DFT results

* gaseous SnCl2(OH)⁺, singlet, cation of: dichloro(hydroxo)tin: ωB97X-D3(BJ) minimum Sn–Cl distance between central atom and ligand 2.210 angstrom, maximum centre-to-ligand Sn–Cl distance 2.220 angstrom, Sn-O internuclear distance 1.884 angstrom, ∠Cl–Sn–Cl 123 °, minimum Cl-Sn-O angle 116 °, θ_max(Cl–Sn–O) 122 °
* monoclinic hafnium oxide (P21/c), sulfur dopant on an oxygen site, O sublattice position coordinated by 3 Hf atoms, mean separation 2.08 Å, total spin magnetization 1 μB (charge state +1), 0 μB (charge state 0): r²SCAN (remark: it has rearranged away from the named sites; one charge is never the lowest (negative U); the host also self-traps holes; such energies were too low in their lab check) vertical hole photoionization energy of the defect in charge state +1 2.11 eV
* bare TiN(100), bis(ethylbenzene)molybdenum adsorbed on a full inhibitor layer of aniline (bound by aniline → C6H6N* + ½ H2; 4.5 per nm²), 1.78 nm² cell: r2SCAN+rVV10 (remark: not checked against measurements; a structure isn't fully relaxed) energy change on adsorption of the intact molecule (negative if bound) -0.69 eV
* fragmentation of a free SnH molecule into atomic tin and the H⁻ anion upon electron capture: PBE0-D3(BJ)//ωB97X-D3(BJ) (remark: not checked against measurements; an atom's spin-orbit lowering may be too small) thermochemical threshold Eth(0 K) 1.88 eV
* ZrSiO4 (I41/amd), interstitial H, charge +1, atom: Zr with 8 O at 2.09 to 2.49 Å, 2.9 Å from the defect: HSE06 ΔSCF on r2SCAN geometries (remark: such values missed their lab check, which had only other elements) Zr 3d core-level shift relative to the perfect crystal 0.48 eV
* RuCpEt(CO)2 adsorbed on bare θ-TaN(0001), ending in Ta, coverage 1.12 per nm², intact: rev-vdW-DF2 (remark: the surface is metastable, as it has a lower form; at best metastable, as a reacted form is lower in r2SCAN+rVV10) shortest interfacial C-Ta bond, adsorbate C to substrate Ta 2.08 angstrom
* gas-phase abstraction Ir(EtCp)(chd) + OH → Ir(cyclo[CH2CHCHCHCHCH])(EtCp) + H2O, chd: 1,3-cyclohexadiene: ωB97M-V//ωB97X-D3(BJ) (remark: this method missed its lab check on transition metals' reaction enthalpies) H(products) − H(reactants) at 298 K -112.6 kJ mol⁻¹, ΔG_rxn (100 °C, 1 bar) -121.1 kJ mol⁻¹, ΔG_rxn (200 °C, 1 bar) -123.6 kJ mol⁻¹, ΔG_rxn (300 °C, 1 bar) -126.2 kJ mol⁻¹, ΔG_rxn (400 °C, 1 bar) -128.8 kJ mol⁻¹
* amorphous multicomponent oxide with In, Ga and Zn cations in a mole ratio of 10:1:1, O atom (of a hydroxyl; neighbours In at 2.10 Å (which has 6 O), In at 2.20 Å (6 O), In at 2.27 Å (6 O); H at 1.037 Å; 1.04 Å from the defect) at interstitial H (charge +1; as a hydroxyl; nearest metals In at 2.5 Å, In at 2.6 Å, In at 2.8 Å, In at 2.9 Å and In at 2.9 Å): LAK ΔSCF on r2SCAN geometries (remark: a learned potential made the glass; the structure isn't a minimum in HSE06; includes a lasting rearrangement of the glass; without the cell's charged background, about 0.2 eV higher per unit of positive charge) O 1s chemical shift in binding energy, referenced to the average of all O sites in the defect-free film 0.88 eV